Simulation summary

crystal	functional	remark	result
Fm-3m PbS(100) on I-4 Hg2GeSe4(001)	r²SCAN+rVV10	-	work of separation per unit area 0.423 J/m²; shortest nearest-neighbor distance across the interface 3.07 angstrom; interfacial dipole -0.168 eV
SiC(111)A (F4̄3m) deposited on hexagonal GaN(0001)B, lattice match 3	r²SCAN+rVV10	-	work of separation per unit area 7.05 J/m²; shortest nearest-neighbor distance across the interface 1.82 angstrom; interfacial dipole 1.09 eV
cubic InP(110) deposited on cubic Ba₂MgWO₆(110)	r²SCAN+rVV10	-	work of separation per unit area 0.689 J/m²; shortest nearest-neighbor distance across the interface 2.16 angstrom; interfacial dipole 1.06 eV
tetragonal TiAl(110) deposited on α-Th(100)	r²SCAN+rVV10	-	work of separation per unit area 2.44 J/m²; shortest nearest-neighbor distance across the interface 2.97 angstrom; work function difference (TiAl minus Th) 0.576 eV
cubic CdF₂(111) deposited on trigonal TiS₂(0001)	r²SCAN+rVV10	-	work of separation per unit area 0.335 J/m²; shortest nearest-neighbor distance across the interface 2.82 angstrom; interfacial dipole 0.230 eV
cubic SrF₂(111) deposited on orthorhombic CaSO₄(100)	r²SCAN+rVV10	-	work of separation per unit area 0.609 J/m²; shortest nearest-neighbor distance across the interface 2.11 angstrom; interfacial dipole -0.00887 eV
Fm-3m Pt(100) on P63/mmc YCuO2(11-22)	r²SCAN+rVV10	this method failed a lab check: work of separation	work of separation per unit area 1.85 J/m²
cubic Si(110) deposited on zircon-type HfSiO₄(101), lattice match 3	r²SCAN+rVV10	-	work of separation per unit area 0.957 J/m²; shortest nearest-neighbor distance across the interface 1.74 angstrom; interfacial dipole 1.17 eV
cubic RuAl(110) deposited on rhombohedral AgScO₂(011̄2)	r²SCAN+rVV10	this method failed a lab check: work of separation	work of separation per unit area 1.68 J/m²
rhombohedral Sb(0001) deposited on MAX-phase Ti₂AlN(0001)	r²SCAN+rVV10	-	work of separation per unit area 2.47 J/m²; shortest nearest-neighbor distance across the interface 2.67 angstrom; work function difference (Sb minus Ti₂AlN) -0.322 eV
monoclinic Ba₂ZnO₃(001) deposited on cubic BaSnO₃(100)	r²SCAN+rVV10	-	work of separation per unit area 2.44 J/m²; shortest nearest-neighbor distance across the interface 2.01 angstrom; interfacial dipole -1.21 eV
hexagonal TaB₂(101̄1) deposited on trigonal Sb₂Te(0001)	r²SCAN+rVV10	-	work of separation per unit area 0.835 J/m²; shortest nearest-neighbor distance across the interface 2.34 angstrom; work function difference (TaB₂ minus Sb₂Te) 0.142 eV
α-Al(100) deposited on cubic Sr₃SnO(100)	r²SCAN+rVV10	-	work of separation per unit area 1.41 J/m²; shortest nearest-neighbor distance across the interface 3.31 angstrom; work function difference (Al minus Sr₃SnO) 1.44 eV
monoclinic Te₂O₅(001) deposited on monoclinic ZrS₃(001)	r²SCAN+rVV10	-	work of separation per unit area 0.235 J/m²; shortest nearest-neighbor distance across the interface 2.94 angstrom; interfacial dipole 0.594 eV
hexagonal WN(101̄0) deposited on hexagonal CuAlO₂(101̄0), lattice match 2	r²SCAN+rVV10	this method failed a lab check: work of separation	work of separation per unit area 0.998 J/m²
Pn-3m SiC2N4(100) on Pmn21 Ag3PS4(100)	r²SCAN+rVV10	-	work of separation per unit area 1.19 J/m²; shortest nearest-neighbor distance across the interface 2.17 angstrom; interfacial dipole 1.37 eV
rhombohedral CaCN₂(011̄2) deposited on tetragonal Ba₂ZnN₂(001)	r²SCAN+rVV10	-	work of separation per unit area 0.561 J/m²; shortest nearest-neighbor distance across the interface 2.44 angstrom; interfacial dipole 0.275 eV
cubic CdS(110) deposited on cubic BeSe(110)	r²SCAN+rVV10	-	work of separation per unit area 0.266 J/m²; shortest nearest-neighbor distance across the interface 2.14 angstrom; interfacial dipole -0.0566 eV
tetragonal CuAlS₂(101) deposited on cubic SrTiO₃(110)	r²SCAN+rVV10	-	work of separation per unit area 1.16 J/m²; shortest nearest-neighbor distance across the interface 1.79 angstrom; interfacial dipole 1.84 eV
rhombohedral Ga₂O₃(011̄2) deposited on hexagonal GaN(112̄0)	r²SCAN+rVV10	-	work of separation per unit area 3.06 J/m²; shortest nearest-neighbor distance across the interface 1.90 angstrom; interfacial dipole -0.145 eV
orthorhombic GeSe(001) deposited on cubic SiC₂N₄(110)	r²SCAN+rVV10	-	work of separation per unit area 0.245 J/m²; shortest nearest-neighbor distance across the interface 1.94 angstrom; interfacial dipole 0.0502 eV
Pna21 MgSiN2(010) on R-3 MgPdF6(01-12)	r²SCAN+rVV10	-	work of separation per unit area 2.36 J/m²; shortest nearest-neighbor distance across the interface 1.60 angstrom; interfacial dipole -1.61 eV
orthorhombic BaI₂(100) deposited on pyroxene-type BiGaO₃(001)	r²SCAN+rVV10	-	work of separation per unit area 0.754 J/m²; shortest nearest-neighbor distance across the interface 2.60 angstrom; interfacial dipole 0.543 eV
Fm-3m Mg2Ge(111) on R-3m Sb2Te3(0001)	r²SCAN+rVV10	-	work of separation per unit area 0.645 J/m²; shortest nearest-neighbor distance across the interface 2.91 angstrom; interfacial dipole -1.29 eV
TaN(101̄0) (P6̄2m) deposited on trigonal La₂O₃(0001)	r²SCAN+rVV10	this method failed a lab check: work of separation	work of separation per unit area 2.43 J/m²
NaCl-type ErAs(100) deposited on cubic CdTe(100)	r²SCAN+rVV10	this method failed a lab check: work of separation	work of separation per unit area 0.592 J/m²
Fm-3m Co(110) on R3m GeTe(11-20)	r²SCAN+rVV10	this method failed a lab check: work of separation	work of separation per unit area 2.56 J/m²
α-Al(111) deposited on cubic CdSe(110)	r²SCAN+rVV10	this method failed a lab check: work of separation	work of separation per unit area 0.601 J/m²
R3m InSe(0001) on F-43m InP(111)B	r²SCAN+rVV10	-	work of separation per unit area 0.257 J/m²; shortest nearest-neighbor distance across the interface 3.57 angstrom; interfacial dipole -0.170 eV
tetragonal WSi₂(101) deposited on rhombohedral PdCoO₂(011̄2)	r²SCAN+rVV10	-	work of separation per unit area 2.25 J/m²; shortest nearest-neighbor distance across the interface 1.70 angstrom; work function difference (WSi₂ minus PdCoO₂) 0.0609 eV
rhombohedral NaTmS₂(0001) deposited on orthorhombic BaSi₂O₅(100)	r²SCAN+rVV10	-	work of separation per unit area 0.927 J/m²; shortest nearest-neighbor distance across the interface 2.28 angstrom; interfacial dipole -0.222 eV
half-Heusler ThNiSn(110) deposited on cubic SnTe(110)	r²SCAN+rVV10	-	work of separation per unit area 1.99 J/m²; shortest nearest-neighbor distance across the interface 2.71 angstrom; interfacial dipole -1.24 eV